Calculated properties

DFT-r2SCAN gives KTaF₆ (No. 132) a ΔE_f of -3.51 eV/atom.
DFT-r2SCAN predicts that Sc2Zr2O7 (Cmm2) has a ΔE_f of -3.57 eV/atom.
DFT-r2SCAN gives PbF₄ (No. 171) a ΔE_f of -2.02 eV/atom. Experiment gives PbF4 (I4/mmm) a formation enthalpy of -222.3 kcal/mol (single crystal, 298 K).
DFT-r2SCAN gives Cs₂C(CN) (No. 139) a ΔE_f of -0.10 eV/atom.
DFT-r2SCAN gives Sr₂CuFeO₆ (No. 123) a ΔE_f of -1.92 eV/atom.
DFT-r2SCAN predicts that ZrNb₃ (No. 129) has a ΔE_f of 0.04 eV/atom.
r²SCAN+D3 predicts that YSb₃F₁₂ (No. 8) has a ΔE_f of -2.94 eV/atom.
DFT-PBE predicts that CrSi₂ (No. 70) has a ΔE_f of -0.32 eV/atom. Experiment gives CrSi2 (C40, P6222) a formation enthalpy of -24 kcal/mol, or -0.347 eV/atom.
DFT-r2SCAN predicts that Mn7Al2 (P42/mnm) has a ΔE_f of -0.13 eV/atom.
DFT-r2SCAN predicts that HgOs₃O₉ (No. 191) has a ΔE_f of -0.97 eV/atom.
DFT-r2SCAN gives Tl2Cu2ZrTe4 (C222) (no spin) a ΔE_f of -0.51 eV/atom.
r²SCAN+D4 predicts that (CH₃OCl)(HCl) (No. 4) has a ΔE_f of -0.57 eV/atom.
DFT-r2SCAN gives LaFe4Si12 (Im-3) a ΔE_f of 0.05 eV/atom.
DFT-r2SCAN gives BaPdSb (No. 62) (no spin) a ΔE_f of -0.93 eV/atom.
DFT-PBEsol gives zavaritskite (BiOF) (P4/nmm) a ΔE_f of -1.84 eV/atom.
r²SCAN+U gives FeO (No. 3) a ΔE_f of -1.42 eV/atom. As measured, FeO (wüstite, Fm-3m) has a formation enthalpy of -1.41 eV/atom (298.15 K, actual composition about Fe0.95O).
DFT-r2SCAN gives Ruddlesden-Popper Sr₂FeO₄ a ΔE_f of -2.53 eV/atom.
r²SCAN+U predicts that LiFeF₃ (No. 70) has a ΔE_f of -2.74 eV/atom.
DFT-r2SCAN predicts that Zr₃Ni (No. 223) has a ΔE_f of -0.03 eV/atom.
r²SCAN+U predicts that Mn₂VO₃(PO₄) (No. 8) has a ΔE_f of -2.41 eV/atom.
DFT-PBE predicts that HfRe₂ (No. 227) has a ΔE_f of -0.34 eV/atom.
DFT-r2SCAN gives LiNi₄ZnGe₂ (No. 123) a ΔE_f of -0.27 eV/atom.
DFT-r2SCAN predicts that RbLiZnBr₄ (No. 82) has a ΔE_f of -1.50 eV/atom.
DFT-r2SCAN predicts that CuPd2VS4 (P-42m) has a ΔE_f of -0.59 eV/atom.